Within r²SCAN+rVV10, the band of the bend of OH bonded to Si (the 2nd highest in wavenumber of 3 such; one mode per cell) at the reacting site after the step O-H* + RuCpEt(CO)2 → O-Ru(C5H5)(CO)2* + C2H6 on α-cristobalite SiO2(101) with a single-silanol density of 4.9 nm⁻² (cell covering 1.6 square nanometres) (remark: the product may have lower forms) is found to have a contribution of the assigned motion to the band of 67 %. The band of the skeletal bend at C bonded to two C and O (mixed with the skeletal bend at Ir bonded to four O and Si; the 4th highest in wavenumber of 4 such; 2 modes per cell) at the reacting site after the step Si-H* + Ir(acac)3 → Si-Ir(acac)2* + Hacac on Si(100)-(2×1), with one H on each dimer atom (1.2 nm² cell) was studied in r²SCAN+rVV10 (remark: the product may have lower forms), where its contribution of the assigned motion to the band equals 47 %. Within r²SCAN+rVV10, the band of the umbrella of CH3 bonded to C (mixed with the wag of CH2 bonded to C and N; one mode per cell) at the reacting site after the step N-Hf(NH2)(NEtMe)2* + NH3 → N-Hf(NH2)2(NEtMe)* + HNEtMe (earlier: Hf(NEtMe)4 binds at N-H and loses NEtMe as HNEtMe, then NH3 replaces the grafted group's NEtMe with NH2, releasing HNEtMe) on (0001) face of beta-Si3N4 carrying 6.0 NH2 sites and 6.0 NH sites per nm² (cell covering 1.5 square nanometres) (remark: the product may have lower forms) is found to have a contribution of the assigned motion to the band of 55 %.